Computed values

When the (112) surface of Ni5SiB (space group P4/mmm) is calculated with r²SCAN, the surface energy per unit area is 2.3 J/m^2.

We ran r²SCAN on the (010) surface of Hf8Sn7GeO32 (space group Fmmm) and found that its surface energy per unit area is 1.2 J/m^2.